orthorhombic Zn2PtCe [Cmcm] by DFT-PBEsol -> crystallographic density Dx 10.64 g/cm³, average distance from each atom to its closest neighbor 2.669 Å, a 4.381 Å, lattice constant b 9.610 Å, cell length c 6.908 Å, mean bond length between the Zn site and its 12 nearest neighbours 2.966 Å
tetragonal Ba3GeO4 [P4/mmm] by DFT-HSE06 -> crystallographic density Dx 5.829 g/cm³, average distance from each atom to its closest neighbor 2.451 Å, a 3.828 Å, cell length c 10.66 Å, mean bond length between the O site and its 6 nearest neighbours 2.695 Å